Calculated properties

| Crystal | Space group | System | Method | Remark | Result |
|---|---|---|---|---|---|
| amorphous indium-gallium oxide (3:1 In:Ga) | - | O atom (neighbours In at 2.03 Å (which has 4 O), In at 2.10 Å (6 O), In at 2.20 Å (5 O); 2.63 Å from the defect) at an O vacancy holding two H (charge 0; as two H on metals; the missing O was bonded to 3 In and 1 Ga; nearest metals Ga at 2.1 Å, In at 2.2 Å, In at 2.2 Å, In at 2.3 Å and In at 3.6 Å) | r2SCAN ΔSCF | not checked against measurements; a learned potential made the glass | ΔBE(O 1s) relative to the O mean in the defect-free film -0.58 eV |
| the reactant complex of the gas-phase ligand exchange ReF6 + Zn(C2H5)2 → Re(C2H5)F5 + Zn(C2H5)F | - | doublet | ωB97X-D3(BJ) | - | molar entropy at 298 K and 1 bar referenced to the isolated reactants -141.5 J/(mol K); sum of Hirshfeld charges on the atoms of the first reactant 0.09 e; total spin population on the atoms of the first reactant 1.00 |
| a-InGaZnO (In:Ga:Zn = 2:1:3) | - | O atom (bonded to 2 In, 1 Ga and 1 Zn; 3.99 Å from the defect) at interstitial H (charge -1; as a hydroxyl; nearest metals Zn at 2.2 Å, In at 2.4 Å, In at 2.6 Å, Zn at 2.7 Å and Zn at 2.8 Å) | DFT-r2SCAN | not checked against measurements; a learned potential made the glass; it may ionize in a larger cell; metals trap two of the electrons, and in HSE06 such forms are almost never as stable as charge +1; without the cell's charged background, about 0.2 eV higher per unit of positive charge; with the core hole its sign may differ | initial-state oxygen 1s core-electron binding energy minus its mean value in the film without defects 0.04 eV; initial-state O 1s core-level shift (CLS) from the same atom's binding energy in the pristine structure -0.31 eV |
| the gas-phase protolysis InF3 + H2O2 → In(OOH)F2 + HF | - | - | collision-limit rate theory on PW6B95-D3(BJ)//ωB97X-D3(BJ) | the same calculation in ωB97M-V missed its lab check on rates; no saddle was found, and the real rate may be far lower | log10 of an upper limit on the rate constant (cm³ molecule⁻¹ s⁻¹) at 100 °C in the high-pressure limit -12.7; log10 of an upper limit on the rate constant (cm³ molecule⁻¹ s⁻¹) at 200 °C in the high-pressure limit -12.0; log10 of an upper limit on the rate constant (cm³ molecule⁻¹ s⁻¹) at 300 °C in the high-pressure limit -11.5; log10 of an upper limit on the rate constant (cm³ molecule⁻¹ s⁻¹) at 400 °C in the high-pressure limit -11.2 |
| SnF4(s) | I4/mmm | etch reaction SnF4(s) + 4 C2H6(g) → Sn(C2H5)4(g) + 4 HF(g) | HSE06-D3(BJ)//r2SCAN+rVV10 | only r2SCAN+rVV10 has a lab check's verdict | overall reaction energy per removed atom 4.63 eV |
| unmodified HfO2(001) in the monoclinic phase | - | ordered monolayer of the phosphonic acid C6H2F5O3P (R-PO(OH)2 → RPO3H* + H*, R = pentafluorophenyl, H* on a surface anion), 1-molecule cell, 1.9 molecules/nm² | r2SCAN+rVV10 on rev-vdW-DF2 geometries | this kind of calculation missed its lab check; such changes were mostly too negative; the surface may rebuild to a lower form; protons moved, so the layer isn't quite the equation's product; includes a rearrangement of the surface; the reference surface relaxed to a lower form | work function shift ΔΦ on coating (vacuum-level step, excluding band bending) -1.23 eV |
| corundum (Al2O3) | - | defect pair of a carbon dopant on an aluminum site and a magnesium dopant on an aluminum site (CAl–MgAl), charge +1, spin 1/2, about C1 symmetry, nucleus: Al with 6 O at 1.86 to 1.96 Å, 1.91 Å from the atom with the most spin | r2SCAN on HSE06 geometries | - | ²⁷Al quadrupolar coupling constant 1.85 MHz; spin-up minus spin-down electron count in the atom's Voronoi cell -0.006 electrons |
| bond-breaking step that turns adsorbed HfBr2 into adsorbed HfBr plus bromine adatom on Hf/N-terminated HfN(100) | - | - | rev-vdW-DF2 | this method missed its lab check | activation barrier relative to the adsorbed reactant 1.11 eV |
| hexagonal Ru | P63/mmc, hexagonal | random substitution of ruthenium by chlorine, defect-to-lattice-site ratio 3.1:100 | DFT-PBEsol | - | density 12.3 g/cm^3; volumetric strain with respect to the ideal crystal with an equal number of sites (error bar of at least 0.5 percentage points) 0.8 % |
| Rh(C2H4)2Cp adsorbed on Rh(100) | - | - | detailed balance with unit sticking on optB88-vdW//rev-vdW-DF2 | the same calculation in rev-vdW-DF2 missed its lab check on binding energies; an adsorbate's ring lies on the surface, and has nearly left its metal; some starts fell apart, so it may be short-lived | log10(k_d/s⁻¹) for desorption at 200 °C -17.3; log10(k_d/s⁻¹) for desorption at 300 °C -11.2; log10(k_d/s⁻¹) for desorption at 400 °C -6.9 |
| InGaZnO4 (space group R3m) with 4% Hf substitution on the Zn sublattice (4.9×10²⁰ cm⁻³) | - | crystal with separate Ga and Zn layers, neutral dopants in a periodic supercell, undoped r2SCAN lattice parameters, without SOC | DFT-r2SCAN | not checked against measurements | zone-folding-corrected Fermi velocity ratio v_F(doped)/v_F(undoped band) 1; spectral weight of the unfolded band at the Fermi surface 98 %; Hf-projected weight of the band at E_F 0.3 %; projected weight of the undoped band on the atom to be replaced, at the Fermi surface 0.3 % |
| gaseous NHCl2 | - | name: dichloroamine | binary-encounter-Bethe (BEB) theory on G0W0 levels//ωB97X-D3(BJ) | this method missed its lab check | maximum total electron ionization cross section σ_max 9.01 Å² |
| Al3Hf | I4/mmm | free-standing 1.16 nm thick (101) film, D022 structure, 13 atomic layers, both faces Al-terminated and cut 0.90 Å above the next Al layer, 300 K, current along [1-1-1] | PBEsol + non-self-consistent spin-orbit coupling on rescaled r2SCAN geometries | not checked against measurements; partly reconstructed from the ideal cut | ballistic Landauer conductance per width 5.10 G₀/nm; area-normalized ballistic conductance 0.340 ×10¹⁵ S/m²; ballistic conductance per unit area relative to bulk 0.708; bulk-normalized conductivity (CRTA, same τ as bulk) 0.558 |
| Ti(CH3CH(CH3)O)3(SiH3) + CH3CH(CH3)OH product channel of the gas-phase Ti(CH3CH(CH3)O)4 + SiH4 reaction | - | - | ωB97X-D3(BJ) | - | entropy of the singlet transition state relative to the separated reactants at 298 K and 1 bar -145.9 J/(mol K); ΔZPE‡ (singlet, relative to separated reactants) -2.2 kJ mol⁻¹ |
| reaction HCl* → Cl* + H* on Si-terminated PtSi(011) (axes b < a < c) precovered with 6.3 Cl per nm² | - | surface cell area 1.58 nm² | RPBE//rev-vdW-DF2 | not checked against measurements; the layer rearranges into a higher form than its reference, and a lower one may exist; the surface itself rearranges | ΔE_rxn (species adsorbed separately) 0.52 eV |
| the reaction Si3H8* → SiH3SiH2SiH2* + H* on Ni/Si-terminated NiSi(111) precovered with 6.9 Cl per nm² | - | 1.16 nm² cell | r2SCAN+rVV10//rev-vdW-DF2 | the same calculation in rev-vdW-DF2 missed its lab check on clean surfaces' barriers; any barrier to entering the layer is left out | E_TS − E(gas-phase reactant) -0.37 eV |
| hexagonal Co | P63/mmc, hexagonal | under uniaxial strain perpendicular to (11-20), in-plane lattice parameters fixed | DFT-PBEsol | not checked against measurements; approximate; only a few wavevectors were tested | true stress at the onset of the first instability (elastic) 26.1 GPa; critical engineering tensile strain ε_c for the first lattice instability 11.8 % |
| t-HfO2 (101) slab in vacuum (P42/nmc, 6 cation layers) | - | indices referred to a 3.6 × 3.6 × 5.2 Å cell, clean surfaces, 2 Lu substituting for Hf and 1 O vacancy per 45 Å² surface cell, dopants in the second cation layer from the surface | one-shot HSE06 on r2SCAN+rVV10 orbitals and geometries | the same calculation in r2SCAN+rVV10 missed its lab check; the doped film is only metastable; includes the doped film's leaving its phase with the dopants in the middle | Lu segregation energy relative to the film center, negative when favorable -0.053 eV per Lu |
| amorphous InGaZnO4 (cooled at 270 K/ps) | - | O atom (of those within 4 Å) whose 1s level changes most at an O vacancy (charge 0) | r2SCAN with a full core hole | such values missed their lab check; a learned potential made the glass; some sites may ionize in a larger cell; some sites aren't minima in HSE06; some sites include a lasting rearrangement of the glass | O K-edge XAS centroid shift std. dev. (1σ, 32 sites) 0.20 eV; defect-induced shift of the O K-edge XANES centroid for the same atom (mean of the 3 sites with 2 Ga + 1 Zn coordination) 0.15 eV; averaged shift in the mean absorption energy of the O K edge relative to the same atom without the defect, 3 sites bonded to 2 In, 1 Ga and 1 Zn 0.02 eV; defect-induced shift of the O K-edge XANES centroid for the same atom (mean of the 3 sites with 2 In + 2 Zn coordination) -0.01 eV; site-matched ΔE_c of the O K edge relative to the pristine host, averaged over 4 sites bonded to 3 In -0.04 eV; averaged shift in the mean absorption energy of the O K edge relative to the same atom without the defect, 3 sites bonded to 1 In, 1 Ga and 1 Zn -0.08 eV |
| near-interface Ga dangling bond (three N neighbours) with an extra F, HfO2 on GaN(0001) | - | interface 1 (HfO2 on Ga-polar GaN(0001)), 0.7 Å into the GaN | HISS | one site in one model; the site was built around H, so may be tight; a lower structure may be missing; the passivant also bonds to other atoms; not checked against measurements | reaction energy ΔE of passivation by atom exchange with F2 molecules, for a Fermi level in the middle of the GaN band gap (ΔE < 0 if exothermic) -4.00 eV; reaction energy of passivation by HF with 1/2 H2 released (negative if exothermic), E_F at mid-gap of GaN -0.96 eV |
| clean Si(001)-(2×1) with a top layer of As | - | neutral Pb atom on Si's site, 2.36 nm² surface cell | rev-vdW-DF2//r2SCAN+rVV10 | r2SCAN+rVV10 missed its lab check | layer-9-to-layer-2 segregation energy, negative values favour segregation -0.68 eV; segregation energy from the ninth to the third atomic layer (between the dimer rows), negative if favourable -0.48 eV; segregation energy from the ninth to the fourth atomic layer (between the dimer rows), negative if favourable -0.34 eV; ΔE_seg (L9 → L4, sub-dimer-row site), <0 favourable 0.23 eV; layer-9-to-layer-6 segregation energy, negative values favour segregation -0.02 eV |
| vapor-phase ligand metathesis of CuI with SiCl4 giving CuCl and SiCl3I | - | - | ωB97M-V//ωB97X-D3(BJ) | - | Eckart tunneling coefficient of the highest-lying transition state at 100 °C 1; Eckart tunneling coefficient of the highest-lying transition state at 200 °C 1; Eckart tunneling coefficient of the highest-lying transition state at 300 °C 1; Eckart tunneling coefficient of the highest-lying transition state at 400 °C 1 |
| rutile SnO2 | - | aluminum dopant on a tin site (AlSn), μ_tot(q = +1) = 2 μB, μ_tot(q = 0) = 1 μB | DFT-HSE06 | the carrier moves to other atoms on the way, and a lower barrier may exist; from an extrapolated curve; such barriers missed their lab check, and real ones can be far lower | Marcus-theory energy barrier to electron capture, initial charge +1 0.50 eV |
| amorphous In-Ga-Zn oxide (In:Ga:Zn = 3:1:1) | - | O atom (bonded to 3 In; to 4 In without the defect; 1.58 Å from the defect) at interstitial H (charge -1; as a hydroxyl; nearest metals In at 2.3 Å, Zn at 2.3 Å, Zn at 2.6 Å, In at 2.7 Å and In at 2.8 Å) | HSE06 on r2SCAN geometries | such values missed their lab check; a learned potential made the glass; it may ionize in a larger cell; metals trap two of the electrons, and in HSE06 such forms are almost never as stable as charge +1 | nuclear quadrupole coupling constant C_Q of ¹⁷O 2.94 MHz |
| As vacancy near the interface of pseudomorphic In0.5Al0.5As on In0.5Ga0.5As(001) | - | z = 8.1 Å into In0.5Al0.5As, with z = 0 at interface 2, site surrounded by 2 Al and 2 In nearest neighbours | DFT-HSE06 | one site in one model; one charge is only metastable; this method missed its lab check | defect level above the In0.5Ga0.5As VBM for a change of charge from +1 to 0 with atoms frozen in the initial-state geometry 1.25 eV; E_rel (q: +1 → 0, after the vertical transition) 0.41 eV; defect level above the In0.5Ga0.5As VBM for a change of charge from 0 to +1 with atoms frozen in the initial-state geometry 0.41 eV; E_rel (q: 0 → +1, after the vertical transition) 0.43 eV; mass-weighted distortion ΔQ (+1/0) 6.6 amu^½ Å |
| otherwise clean Si(001)-2×1 in which one C atom sits in the nearest like top site that has no bond to the site | - | reaction SiH2Cl* → SiH2* + Cl* (decomposition of an adsorbed fragment; the group's Cl moves to a surface Si atom that is three or more bonds from its site, and its Si atom bonds to a surface Si atom that is two bonds from its site) at the two atoms of one dimer (Si-SiH2Cl and Si-Cl), 2.36 nm² surface cell | RPBE//r2SCAN+rVV10 | not checked against measurements; the reference surface relaxed to a lower form | ΔE_r (product at best site found) -0.51 eV |
| 3C-SiC (F-43m) with Se on 3.12% of the C sites (1.5×10²¹ cm⁻³) | - | periodic array of neutral dopants, at the undoped r2SCAN lattice, no spin-orbit coupling | TASK on r2SCAN geometries | not checked against measurements; the mass is rough, as the band is strongly mixed | zone-folding-corrected Fermi velocity ratio v_F(doped)/v_F(undoped band) 1.01 |
| hydroxylated α-cristobalite SiO2(101) (single silanols, 4.9 OH/nm²) | - | band of the symmetric Si-C stretch of CH3 bonded to Si (mixed with the motion of the slab's own bonds; symmetric Si-O stretch of O bonded to two Si; one mode per cell) at the reacting site after the step O-H* + SiMe3(OEt) → O-SiMe2(OEt)* + CH4, cell area 1.6 nm² | rev-vdW-DF2 | the product may have lower forms | average length of the stretching bonds 1.858 Å |
| cubic InP | F-43m, cubic | Ga_P at the P core of the 90° Shockley partial dislocation, Burgers vector 1/6⟨112⟩, line along ⟨110⟩, glide plane (111), core structure: glide set, with the double-period reconstruction, one defect per 16.7 Å of line | HSE06 on r2SCAN geometries | not checked against measurements | bulk defect level (-1/-2) above E_v 1.09 eV |
| a bilayer of WSSe (S-W-Se from the bottom) on WSSe (Se-W-S from the bottom) sliding from AbA BcB to AbA CaC stacking | - | under a vertical pressure of 1 GPa, sites lettered from the bottom, anions in capitals | HSE06-D3(BJ) on r2SCAN+rVV10 geometries | not checked against measurements | electrostatic potential step change (top − bottom, in vacuum) 147.4 mV; switchable P_2D (half the absolute change in vertical dipole per area) 0.653 pC/m |
| hydroxylated hexagonal La2O3(0001), with 10.0 OH per nm² | - | surface O atom (bonded to 2 H and 2 La; donating 2 H bonds to O; 0.2 Å above the adsorbate-free surface's top heavy atom) beside reacted SiH2I2 (split into H2ISi (on O) and I (on La)), coverage 0.83 per nm² | HSE06 ΔSCF on r2SCAN+rVV10 geometries | its lab check passed, but had no case like this; one of several forms of this termination; the surface is metastable, as it has a lower form; the substrate's O line converged slowly; other products may be lower; a little less sure, as it converged slowly | oxygen 1s core-electron binding energy shift (ΔCEBE) from the same level in the substrate 4.15 eV |
| tetragonal Ti2N | P42/mnm, tetragonal | bromine interstitial (Br_i), a further low-energy position, kick-out configuration with Br in place of N and host N off its regular sites, Br neighboring 6 Ti and lying 0.04 Å off the closest ideal N site | DFT-r2SCAN | not checked against measurements | energy relative to the most stable r2SCAN site (Br with 8 Ti and 4 N neighbors) excluding zero-point energy 0.01 eV |